DFT results

PET-OMAD-S (machine-learned potential) gives Mg3Zr2TiN6 in C2/m an enthalpy of formation of -1.5 eV/atom.
WC gives Ga₂PSb in R3m, No. 160 (remark: doubtful: it includes the strain energy of another functional's geometry) an enthalpy of formation of -0.2 eV/atom.
r2SCAN+rVV10 predicts that GeSc₂Te₄ in R-3m, No. 166 has an enthalpy of formation of -1.0 eV/atom.
BLYP gives FeAgNi in I4mm, No. 107 (remark: doubtful: it includes the strain energy of another functional's geometry) an enthalpy of formation of 0.3 eV/atom.
r²SCAN gives Ag₂GeSiS₄ in Fmm2, No. 42 an enthalpy of formation of -0.4 eV/atom.
HSE06+D3(BJ) predicts that Nb2S3Se in Pm has an enthalpy of formation of -1.2 eV/atom.
r²SCAN predicts that TiHfCAs in P-6m2, No. 187 has an enthalpy of formation of -1.1 eV/atom.
Measurements on Ir3Si (I4/mcm) find a formation enthalpy of -36.7 kcal/mol (298 K). HSE06 predicts that Ir₃Si in I4/mcm, No. 140 has an enthalpy of formation of -0.5 eV/atom.
r2SCAN+D3(BJ) gives Bi2In2S3O3 in P1 (remark: doubtful: it includes the strain energy of another functional's geometry) an enthalpy of formation of -1.0 eV/atom.
r2SCAN+SOC gives AgSc₂AsSe₂ in I-4m2, No. 119 an enthalpy of formation of -1.1 eV/atom.
LAK gives CdAl₄P₄Te in R3m, No. 160 (remark: doubtful: it includes the strain energy of another functional's geometry) an enthalpy of formation of -0.6 eV/atom.
PBEsol predicts that V₂Pd in P4/nmm, No. 129 has an enthalpy of formation of -0.2 eV/atom.